With r²SCAN+rVV10, we obtain for t-phase ZrO₂ (space group P42/nmc) with 9.38 cation% Y and 9.38 cation% V (fully relaxed, single Zr₂₆Y₃V₃O₆₄ SQS) a mean Y charge state from Bader partitioning, positive for electron loss of 2.27 e.
With r²SCAN+rVV10, we obtain for Hf₀.₅Zr₀.₅O₂ (polar orthorhombic, No. 29) doped with Y and Mo on 12.5% and 6.25% of the cation sites respectively (fully relaxed, single Hf₁₃Zr₁₃Y₄Mo₂O₆₄ SQS) a mean Y charge state from Bader partitioning, positive for electron loss of 2.25 e, a mean Hf charge state from Bader partitioning, positive for electron loss of 2.73 e, a mean Zr charge state from Bader partitioning, positive for electron loss of 2.68 e, a mean Mo charge state from Bader partitioning, positive for electron loss of 2.84 e and a mean O charge state from Bader partitioning, positive for electron loss of -1.33 e.